DFT results

With r²SCAN-L, we obtain for Ti6N (titanium nitride) [P-31m, No. 162] an E_form of -0.59 eV/atom.
Calculations on intermetallic TiPt2Ni [I4/mmm, No. 139] with SevenNet-l3i5 (machine-learned potential) yield an E_form of -0.78 eV/atom.
With DFT (LDA), we obtain for Cu3In2ScO6 [C2/m] (remark: doubtful: it includes the strain energy of another functional's geometry) an E_form of -1.71 eV/atom.
Calculations on MgAs2 (magnesium arsenide) [I4_122, No. 98] with rSCAN yield an E_form of -0.43 eV/atom.